Simulation summary

Si, defect pair of Ge on a lattice site and Se on a lattice site (GeSi–SeSi), charge +1, spin 1/2, about C3v symmetry, nucleus: Si with 4 Si at 2.35 to 2.36 Å, 9.96 Å from the atom with the most spin, mean of 3 alike by PBEsol on HSE06 geometries (remark: probably depends on the cell's size; the isotropic part lacks core polarization) → ²⁹Si a_iso -13.7 MHz, silicon-29 dipolar hyperfine coupling constant (A∥ − A_iso)/2 -0.35 MHz
4H-SiC in P63mc, Al on Si's site next to vanadium (V, which isn't a vacancy) on Si's site, 4H polytype, charge -1, spin 1/2, on the hexagonal site of Si and the quasi-cubic site of Si, about Cs symmetry, nucleus: Si with 4 C at 1.86 to 1.89 Å, 3.1 Å from the atom with the most spin, mean of 4 alike by PBEsol on HSE06 geometries (remark: the isotropic part lacks core polarization) → ²⁹Si a_iso -37.4 MHz, silicon-29 dipolar hyperfine coupling constant (A∥ − A_iso)/2 -1.61 MHz
beta-Si₃N₄ in P6₃/m, No. 176, Ag incorporated on the Si sublattice (AgSi), charge +1, spin 2, about Cs symmetry, nucleus: Si with 4 N at 1.71 to 1.76 Å, 1.76 Å from the atom with the most spin, the lower in axial coupling's size of 2 such by DFT-HSE06 (remark: the ground state is unsure; the isotropic part lacks core polarization) → ²⁹Si a_iso 7.38 MHz, silicon-29 dipolar hyperfine coupling constant (A∥ − A_iso)/2 -0.20 MHz